gaseous WCl5(py)⁺ (singlet, cation of: pentachloro(pyridine)tungsten) was studied in ωB97X-D3(BJ), where its shortest W-Cl distance (center to ligand) equals 2.198 Å, its longest W-Cl distance (center to ligand) equals 2.249 Å, its W-N distance equals 2.284 Å, its smallest Cl-W-Cl angle equals 89 degrees, its largest Cl-W-Cl angle equals 167 degrees and its smallest Cl-W-N angle equals 84 degrees.